First-principles data

| Compound | Space group | System | Method | Remark | Result |
|---|---|---|---|---|---|
| α-quartz SiO2 | P3221 | Te on O's site, net spin 1 μB at charge +3 and 2 μB at charge +2 | HISS | it has rearranged away from the named sites; an unsure charge correction; the carrier changes its orbital on the way; such barriers missed their lab check, and real ones can be far lower | classical thermal barrier for hole capture from the 1D configuration-coordinate model, starting charge state +2 0.15 eV; Marcus-theory energy barrier to hole capture, initial charge +2 0.13 eV |
| beta-trisilicon tetranitride | P63/m, No. 176 | Mg-vacancy pair (Mg(Si)–V(N)), N site with 3 Si ligands, mean bond length 1.73 Å, net spin moment 0 μB when the charge is +1 and 1 μB when it is 0 | hybrid DFT (HSE06) | one charge is never the lowest (negative U); from an extrapolated curve; such barriers missed their lab check, and real ones can be far lower | height of the crossing point above the initial-state minimum in the configuration coordinate diagram, electron capture at q = +1 0.53 eV |
| baddeleyite-type hafnium(IV) oxide | - | interstitial Co atom (Co(i)), spin magnetic moments of 1 and 2 μB in charge states +2 and +1, respectively | HISS | a lower electronic state was found; the host also self-traps holes; such barriers missed their lab check, and real ones can be far lower | classical thermal barrier for hole capture from the 1D configuration-coordinate model, starting charge state +1 0.96 eV; Marcus-theory energy barrier to hole capture, initial charge +1 0.86 eV |
| wurtzite gallium mononitride | P63mc, No. 186 | Mn substitutional on Ga (Mn(Ga)), spin magnetic moments of 4 and 5 μB in charge states 0 and -1, respectively | hybrid DFT (HSE06) | such barriers missed their lab check, and real ones can be far lower | height of the crossing point above the initial-state minimum in the configuration coordinate diagram, electron capture at q = 0 0.26 eV; Marcus barrier for electron capture in charge state 0 0.31 eV; Marcus-theory energy barrier to hole capture, initial charge -1 0.31 eV |
| 4H-carborundum | - | interstitial Co atom (Co(i)), N↑ − N↓ equivalent to 2 μB at q = +1 and 1 μB at q = 0, higher-lying local minimum at q = +1 | DD-r²SCAN | one charge is never the lowest (negative U); from an extrapolated curve; such barriers missed their lab check, and real ones can be far lower | height of the crossing point above the initial-state minimum in the configuration coordinate diagram, electron capture at q = +1 1.29 eV; classical thermal barrier for hole capture from the 1D configuration-coordinate model, starting charge state 0 1.30 eV |
| β-gallium sesquioxide | C2/m, No. 12 | C substitutional on O (C(O)), O site with 3 Ga ligands, mean bond length 1.87 Å, net spin moment 1 μB when the charge is +5 and 0 μB when it is +4 | DD-r²SCAN | it has rearranged away from the named sites; the same atoms are lower as another defect; an unsure charge correction; one vibration describes it poorly; the host also self-traps holes; such barriers missed their lab check, and real ones can be far lower | classical thermal barrier for hole capture from the 1D configuration-coordinate model, starting charge state +4 0.01 eV; Marcus-theory energy barrier to hole capture, initial charge +4 0.04 eV |
| hexagonal lanthanum sesquioxide | - | Zr substitutional on La (Zr(La)), spin magnetic moments of 1 and 0 μB in charge states 0 and -1, respectively | DFT (r2SCAN) | such barriers missed their lab check, and real ones can be far lower | height of the crossing point above the initial-state minimum in the configuration coordinate diagram, electron capture at q = 0 0.07 eV |
| InGaZnO4 (indium gallium zinc oxide) | P2/m, No. 10 | Hg substitutional on Ga (Hg(Ga)), ordered cations, spin moment of 0 μB in the +1 charge state and 1 μB in the 0 charge state | hybrid DFT (HSE06) | such barriers missed their lab check, and real ones can be far lower | height of the crossing point above the initial-state minimum in the configuration coordinate diagram, electron capture at q = +1 0.86 eV; Marcus barrier for electron capture in charge state +1 1.16 eV; classical thermal barrier for hole capture from the 1D configuration-coordinate model, starting charge state 0 0.03 eV; Marcus-theory energy barrier to hole capture, initial charge 0 0.04 eV |